Calculated properties

PET-OMat-S (machine-learned potential) predicts that tetragonal Ni3PdRu3Fe7 (P4mm, tetragonal) has a V/N of 12.2 Å³/atom.
DFT-PBEsol predicts that monoclinic Co3RbO6 (C2/m, monoclinic) (+1% biaxial strain in the (010) plane) has a longest O–X distance (X = first-shell neighbor) of 1.877 Å and an ε_⊥ (normal to the (010) plane) of -0.414 %.
AM05 predicts that tetragonal SnIrBa (P4/nmm, tetragonal) (remark: doubtful: it includes the strain energy of another functional's geometry) has a formation energy per atom of -0.42 eV/atom.
CAM-B3LYP predicts that monoclinic AlMg2NaSeS3 (Cm, monoclinic) (-1% biaxial strain in the (010) plane) has a calculated minimum direct band gap of 7.057 eV.
DFT-r2SCAN predicts that rhombohedral Pb7S3SeTe3 (R3m, rhombohedral) has a formation energy per atom of -0.59 eV/atom.
DFT (LDA) predicts that orthorhombic Al3CuAgNi3 (Pmm2, orthorhombic) has a mean density of states in a window of roughly ±0.2 eV centred on E_F of 0.470 states/eV per atom.
DFT-r2SCAN predicts that tetragonal Al3Co2Cu (I4/mmm, tetragonal) has an elastic constant C33 of 243.4 GPa, an elastic constant C44 of 141.3 GPa, a Hill-averaged Poisson ratio of 0.268, a v_L (polycrystal) of 7.031 km/s, a polycrystalline shear wave velocity of 3.961 km/s and a Debye temperature from elastic constants of 576.6 K.
DFT-PBEsol gives monoclinic Cu2SiSe3 (Cc, monoclinic) (+0.75% biaxial strain in the (010) plane) (remark: doubtful: the gap is so narrow that the bands may be inverted) an average electron effective mass of 0.06 mₑ.
DFT-PBEsol gives monoclinic Fe2PdTe4 (C2/m, monoclinic) (spins 90° spiral) an average nearest-neighbor distance of 2.576 Å.
r2SCAN-L gives tetragonal Al5Zn3Sr2 (P-4m2, tetragonal) (remark: doubtful) a mean density of states in a window of roughly ±0.2 eV centred on E_F of 0.345 states/eV per atom.
MACE-MPA-0 (machine-learned potential) predicts that tetragonal Pt3ScGe (P4mm, tetragonal) (on the lattice of YPt3Ge) has a G_Hill of 26.36 GPa, a Hill Young's modulus E_H of 73.17 GPa, an elastic constant C11 of 157.8 GPa, an elastic constant C12 of 67.15 GPa, an elastic constant C13 of 88.21 GPa and an elastic constant C33 of 185.3 GPa.
M06-SX gives tetragonal Cr2Hf3C2N3 (I4mm, tetragonal) a magnetic moment per atom of 0.60 μ_B/atom.
PBEsol+SOC gives tetragonal CuIrO4 (I41md, tetragonal) a mean density of states in a window of roughly ±0.4 eV centred on E_F of 0.598 states/eV per atom.
HISS gives tetragonal Ir3Mn (I4/mmm, tetragonal) (spins parallel) a magnetic moment per atom of 1.06 μ_B/atom.
DFT-r2SCAN gives tetragonal MoV2Ge2 (P4/mbm, tetragonal) (+2% biaxial strain in the (110) plane) a calculated bandgap energy of 0.00 eV.
MACE-MPA-0 (machine-learned potential) predicts that Hf3Cr2C4N (R3m) has a G_Hill of 150.1 GPa, a Hill Young's modulus E_H of 373.4 GPa, an elastic constant C11 of 447.8 GPa, an elastic constant C12 of 156.1 GPa, an elastic constant C13 of 139.3 GPa and an elastic constant C33 of 419.4 GPa.
vdW-DF-C09 gives orthorhombic Ga6P4SbAs (C222, orthorhombic) an average electron effective mass of 0.07 mₑ.
PET-OMat-S+D3(BJ) (machine-learned potential) gives GaBr2I (C2/m) (remark: without LO-TO splitting) a highest phonon wavenumber at q = 0 (without LO–TO splitting) of 298 1/cm.
DFT-r2SCAN predicts that AgYS2 (Amm2) has a V/N of 22.9 Å³/atom.
DFT-r2SCAN gives rhombohedral MgGaInO4 (R3m, rhombohedral) a lattice constant a of 3.337 Å, a unit-cell edge length c of 25.28 Å, a mass density of 5.577 g/cm³ and an average nearest-neighbor distance of 1.983 Å.
DFT-HSE06 gives RuPtPdCu (F-43m) a mean density of states in a window of roughly ±0.2 eV centred on E_F of 0.494 states/eV per atom, a spin polarization near the Fermi level of -49.75 % and a highest spin moment of any atom of 2.603 μ_B.
DFT-r2SCAN predicts that rhombohedral PbSi7C3Ge5 (R3m, rhombohedral) (at 4 GPa) has a mean density of states in a window of roughly ±0.4 eV centred on E_F of 0.096 states/eV per atom.
MGGAC predicts that tetragonal SnCaN2 (P4/nmm, tetragonal) has an average electron effective mass of 0.23 mₑ.
Experiment gives unstrained SiC (3C, F-43m) a smallest direct gap of 6.0 eV (298 K). GFN1-xTB (tight binding) predicts that 33R-SiC (R3m) (-1.2% biaxial strain in the (10-10) plane) has a calculated minimum direct band gap of 3.031 eV.